When an ordered monolayer of the alcohol C10H5F17O (R-OH → RO* + ½ H2, R = 1H,1H,2H,2H-perfluorodecyl) on clean Au(111) (grafting density 2.75 molecules/nm², 1 per simulation cell) is calculated with optB88-vdW on rev-vdW-DF2 geometries (remark: not checked against measurements; noisy by about 0.05 eV; without the herringbone reconstruction), the work function of the unfunctionalized surface is 5.49 eV.